- In2AlGaTe3Se (space group Cm): MS0 m<sub>h</sub>* (harmonic average over directions) 0.412 m0
- orthorhombic O4 Zn2 Zr1 (space group Pbam): PET-MAD-S 1.6 (machine-learned potential) bulk modulus K 168 GPa
- tetragonal Ta3 Ti1 (space group P4/mmm): PBEsol cell parameter a 4.617 angstrom, lattice parameter c 3.250 angstrom, density 14.16 g/cc, mean NN distance 2.823 angstrom
- GaAlBAs3 (space group P3m1), +3% biaxial strain in the (0001) plane, other dimensions held: LC-ωPBE calculated energy band gap 5.41 eV
- orthorhombic As1 Au1 Cs2 (space group Cmcm): AM05 (remark: without LO-TO splitting) top zone-centre optical mode 202 1/cm
- cubic Ag1 La2 Sn1 (space group Fm-3m): HSEsol average DOS within approximately ±0.2 eV of the Fermi level 0.745 states/eV per atom, Fermi-surface average of v<sub>F</sub> 2.823 10⁵ m/s
- rhombohedral ordered Cd<sub>0.75</sub>Hg<sub>0.25</sub>S<sub>0.5</sub>Se<sub>0.5</sub> (space group R3m): PBEsol (remark: doubtful: the gap is so narrow that the bands may be crossed or inverted) calculated minimum vertical band gap 0.049 eV
- monoclinic Au1 O3 V1 (space group Cm): AK13 m<sub>h</sub>* (harmonic average over directions) 1.213 m0
- trigonal Al2 Ga1 P3 (space group P3m1), uniaxially strained by -1.6% along [0001]: PBEsol mean atomic volume 20.1 Å³ per atom
- monoclinic F4 Na2 O2 W1 (space group C2/m): PET-OMat-S (machine-learned potential) (remark: without LO-TO splitting) top zone-centre optical mode 863 1/cm
- orthorhombic As1 Ir1 Te1 (space group Pmn2<sub>1</sub>), +2% biaxial strain parallel to (100), zero out-of-plane strain: LDA ΔE vs. the undeformed cell 16.15 meV per atom, half-trace of the in-plane stress tensor (compression negative) 6.122 GPa
- cubic Al4 Ni3 Ru1 (space group Im-3m): PET-OMat-S (machine-learned potential) shear modulus (VRH average) 79.45 GPa, E<sub>Hill</sub> 206.4 GPa, C<sub>11</sub> 227.6 GPa, C<sub>12</sub> 143.3 GPa, C<sub>44</sub> 121.3 GPa, ν<sub>VRH</sub> 0.299